Calculated properties

crystal  space group  theory  result
Ba2LiIn7  P-4m2  PET-OMAD-S (machine-learned potential)  volume 28.5 Å³/atom
ZrNbO4  I-4m2, tetragonal  DFT-PBEsol  density of states within about 0.2 eV of the Fermi level 0.762 states/eV per atom